DFT results

r2SCAN+rVV10 predicts that w-AlN:Y with Y at 41.7% of cation sites (0 GPa, Al28Y20N48 quasirandom supercell, single configuration) has a density of 4.221 g/cm³, an effective IR-active phonon frequency for E ⊥ c of 506 cm⁻¹ and an effective polar phonon frequency parallel to c of 421 cm⁻¹. r2SCAN gives amorphous Ta50N32O18 (without spin) (remark: not checked against measurements; a learned potential made the glass) a density of 13.16 g/cm³ and a density of states at the Fermi level of 0.28 states/(eV atom). r2SCAN+rVV10 predicts that tetragonal (P42/nmc) Hf0.5Zr0.5O2 with Ca on 6.25% of the cation sites and compensating vacancies on 3.12% of the O sites (clamped to the polar phase's (111) plane at -2% biaxial strain, in its own lowest orientation, one quasi-random Hf15Zr15Ca2O62 cell) (remark: the tetragonal cell is distorted, and is tetragonal only on average) has a density of 7.986 g/cm³ and an effective polar vibrational mode frequency of 296 cm⁻¹. r2SCAN+rVV10 predicts that wurtzite AlN alloyed with Ca and Ti at 8.33% and 8.33% of the cation sites, respectively ((0001) thin film under +1% biaxial strain, one quasirandom Al40Ca4Ti4N48 supercell) has a density of 3.272 g/cm³, an effective IR-active phonon frequency for E ⊥ c of 610 cm⁻¹ and an effective polar phonon frequency parallel to c of 536 cm⁻¹. r2SCAN+rVV10 predicts that polar orthorhombic ZrO2 whose cation sites are 3.12% La and 3.12% Y, with 1.56% of the O sites vacant to compensate (0 GPa, Zr30LaYO63 quasirandom supercell, single configuration) has a density of 6.005 g/cm³ and an effective polar vibrational mode frequency of 297 cm⁻¹. r2SCAN+rVV10 gives tetragonal (P42/nmc) Hf0.5Zr0.5O2 with Sr on 6.25% of the cation sites and compensating vacancies on 3.12% of the O sites (stress-free, one quasi-random Hf15Zr15Sr2O62 cell) (remark: the tetragonal cell is distorted, and is tetragonal only on average) a density of 8.002 g/cm³ and an effective polar vibrational mode frequency of 244 cm⁻¹. r2SCAN+rVV10 gives monoclinic (P21/c) ZrO2 with Ce on 6.25% of the cation sites (clamped to the polar phase's (111) plane at +3% biaxial strain, in its own lowest orientation, one quasi-random Zr30Ce2O64 cell) a density of 6.013 g/cm³ and an effective polar vibrational mode frequency of 326 cm⁻¹. PBEsol predicts that a random distribution of platinum vacancies in diplatinum silicide (I4/mmm) (defect-to-lattice-site ratio 6.1:100, corresponding to 9% of the platinum positions) (remark: even the perfect host changes shape in PBEsol, so it may not keep this structure) has a density of 14.2 g/cm³ and a relative volume difference from the pristine crystal with the same number of sites (uncertain by 0.5 percentage points or more) of -2.4 %. r2SCAN+rVV10 gives Zn-doped polar orthorhombic ZrO2 (Pca2₁) with Zn on 3.12% of cation sites and charge-compensating vacancies on 1.56% of O sites ((001) thin film under 0% biaxial strain, one quasirandom Zr31ZnO63 supercell) a density of 5.969 g/cm³ and an effective polar vibrational mode frequency of 302 cm⁻¹. r2SCAN+rVV10 predicts that polar o-ZrO2 with 6.25% of the cations replaced by Ge ((001) thin film under +2% biaxial strain, one quasirandom Zr30Ge2O64 supercell) has a density of 5.823 g/cm³ and an effective polar vibrational mode frequency of 272 cm⁻¹. r2SCAN+rVV10 gives Hf0.5Zr0.5O2:Gd (6.25 cat%) in the monoclinic P21/c phase with compensating V_O on 1.56% of sites (0 GPa, Hf15Zr15Gd2O63 quasirandom supercell, single configuration) a density of 7.904 g/cm³ and an effective polar vibrational mode frequency of 342 cm⁻¹. r2SCAN+rVV10 gives w-GaN:La with La at 8.33% of cation sites (0 GPa, Ga44La4N48 quasirandom supercell, single configuration) a density of 6.197 g/cm³, an effective IR-active phonon frequency for E ⊥ c of 502 cm⁻¹ and an effective polar phonon frequency parallel to c of 475 cm⁻¹.